DFT results

formula	space group	method	average nearest-neighbor distance at the 4-coordinate O site [Å]
Hf2O3	C2/m, monoclinic	r2SCAN	2.185
Hg2Ge2SeO	P2_1/m, monoclinic	PBEsol	2.311